{"formula": "reaction Rh(EtCp)(cod)* → Rh(cyclo[C(CHCH3)CHCHCHCH])(cod)* + H* on Rh(211) precovered with 7.9 NH per nm²", "case": "1.78 nm² cell, cod: 1,5-cyclooctadiene", "xc": "optB88-vdW//rev-vdW-DF2", "remark": "the same calculation in rev-vdW-DF2 missed its lab check on clean surfaces' barriers", "activation barrier from the adsorbed reactant [eV]": 0.84}